In₇NaTe₄Se₁₆ in I4̄ / r2SCAN+rVV10 / ρ 5.45 g cm⁻³ / ΔE vs. competing phases 59 meV per atom / cohesive energy (E_coh) 3.06 eV atom⁻¹ / D(EF) 0.26 per eV per atom
Pd₃Sr₂Sb₂As in Immm / r2SCAN / ρ 7.13 g cm⁻³ / ΔE vs. competing phases 1 meV per atom / cohesive energy (E_coh) 3.90 eV atom⁻¹ / D(EF) 0.29 per eV per atom
Pd6GaSe2 in I4mm / r2SCAN / ρ 9.37 g cm⁻³ / ΔE vs. competing phases 35 meV per atom / cohesive energy (E_coh) 3.98 eV atom⁻¹ / D(EF) 0.44 per eV per atom
sodium iron trifluoride (NaFeF₃) in Cmcm / r2SCAN+U / ρ 3.85 g cm⁻³ / ΔE vs. competing phases 5 meV per atom
Sn₃CdCu₂S₈ in R3̄m / r2SCAN+rVV10 / ρ 4.72 g cm⁻³ / ΔE vs. competing phases -9 meV per atom / cohesive energy (E_coh) 3.70 eV atom⁻¹
Ti₃Si in P4₂/n, no spin / r2SCAN / ρ 4.39 g cm⁻³ / cohesive energy (E_coh) 5.20 eV atom⁻¹ / D(EF) 0.983 per eV per atom
Sr16Y7Bi8SiO48 in P-1 / r2SCANh / ρ 6.43 g cm⁻³
CuKF₄ in I4/mcm / r2SCAN+U / ρ 3.24 g cm⁻³ / ΔE vs. competing phases 42 meV per atom
GaZr₃C₂ in P6₃/mmc / r2SCAN / ρ 6.46 g cm⁻³ / ΔE vs. competing phases 0 meV per atom / cohesive energy (E_coh) 6.77 eV atom⁻¹ / D(EF) 0.24 per eV per atom
ordered Hf₀.₂₅Ti₀.₇₅ in P6/mmm, no spin / r2SCAN+rVV10 / ρ 7.32 g cm⁻³ / cohesive energy (E_coh) 5.35 eV atom⁻¹ / D(EF) 0.761 per eV per atom
Ni7Si in Fm-3m / r2SCAN / ρ 8.68 g cm⁻³ / ΔE vs. competing phases 20 meV per atom / cohesive energy (E_coh) 4.85 eV atom⁻¹ / D(EF) 0.85 per eV per atom
Hg₅PdCa in P4/mmm / r2SCAN / ρ 11.43 g cm⁻³ / ΔE vs. competing phases 6 meV per atom / cohesive energy (E_coh) 1.54 eV atom⁻¹ / D(EF) 0.37 per eV per atom
GaInTe in P3m1 / HSE06 / ρ 6.16 g cm⁻³ / ΔE vs. competing phases 131 meV per atom
iridium diboride (IrB₂) in Pmmn / PBEsol / ρ 12.59 g cm⁻³ / ΔE vs. competing phases 48 meV per atom / D(EF) 0.27 per eV per atom
lanthanum nickel dicarbide (LaNiC₂) in Amm2 / r2SCAN / ρ 6.61 g cm⁻³ / ΔE vs. competing phases -33 meV per atom / cohesive energy (E_coh) 6.30 eV atom⁻¹ / D(EF) 0.51 per eV per atom
Pt₃Na₂B in P4₃32, no spin / r2SCAN / ρ 12.36 g cm⁻³ / cohesive energy (E_coh) 4.58 eV atom⁻¹ / D(EF) 0.23 per eV per atom
Mn16PtCr7O32 in P-1 / HSE06 / ρ 5.30 g cm⁻³
Au₂Mg₄Ca in P4₂/mnm / r2SCAN / ρ 5.75 g cm⁻³ / ΔE vs. competing phases 19 meV per atom / cohesive energy (E_coh) 2.78 eV atom⁻¹ / D(EF) 0.38 per eV per atom
Rh₂PdTe₆ in C2/m / r2SCAN / ρ 8.01 g cm⁻³ / ΔE vs. competing phases 27 meV per atom / cohesive energy (E_coh) 3.58 eV atom⁻¹ / D(EF) 0.37 per eV per atom
Nb₂Ni₄O₉ in Pbcn / r2SCAN+rVV10 / ρ 6.02 g cm⁻³ / ΔE vs. competing phases 14 meV per atom / cohesive energy (E_coh) 5.95 eV atom⁻¹
BiZr in Cmcm / r2SCAN / ρ 9.82 g cm⁻³ / ΔE vs. competing phases -50 meV per atom / cohesive energy (E_coh) 4.46 eV atom⁻¹ / D(EF) 0.62 per eV per atom
CaRh3 in C2/m / r2SCAN / ρ 8.42 g cm⁻³ / ΔE vs. competing phases 51 meV per atom / cohesive energy (E_coh) 4.89 eV atom⁻¹ / D(EF) 1.07 per eV per atom
Ti₃SbH in Pm3̄m / r2SCAN / ρ 6.20 g cm⁻³ / ΔE vs. competing phases -9 meV per atom / cohesive energy (E_coh) 4.31 eV atom⁻¹ / D(EF) 0.68 per eV per atom
MgBi₂S₄ in Fd3̄m / r2SCAN+rVV10 / ρ 5.24 g cm⁻³ / ΔE vs. competing phases 63 meV per atom / cohesive energy (E_coh) 3.49 eV atom⁻¹